Calculated properties

Crystal, Space group, Case, Theory, Remark, Work function [eV]
Nb8In, I4/mmm, "(110) surface, 20.8 Å film", r²SCAN, -, 4.54
Re1 S3 Se1 W1, "Cm, monoclinic", "two-dimensional (2D) nanosheet, 3 layers thick", LDA, doubtful, 4.22
Ag2 Sn1 Y2(100), "P4/mbm, tetragonal", t_film = 11.4 Å, HSE06, -, 3.14
Hf2 Si2 W1(100), "P4/mbm, tetragonal", t_film = 13.2 Å, PBEsol, -, 4.16
VSn2, P6222, "(0001) surface, 7.3 Å film", HSE12, doubtful, 4.21
Ru1 Zn4(110), "I4/m, tetragonal", t_film = 13.2 Å, HISS, -, 3.35
Ca2 Cu1 Ni1 Sn4(010), "Amm2, orthorhombic", t_film = 10.9 Å, PBEsol, -, 3.85
Nb1 O1, -, "(110)-oriented film, ca. 10 Å thick", vdW-DF2, -, 3.20
Ga1 Pd2 Sr1(10-10), "P63/mmc, hexagonal", t_film = 11.3 Å, SOGGA, -, 3.35
As1 Cl1 Se1, -, "neutral arsenic antisite on the selenium site in a sheet, 36-atom supercell", LDA, doubtful, 5.75
Al2 Ti3 W3(10-10), "R32, rhombohedral", t_film = 8.2 Å, HSEsol, -, 4.08
Cr2 Pt4 Rh3(100), "C2/m, monoclinic", t_film = 8.1 Å, PBEsol, not the ground state, 4.60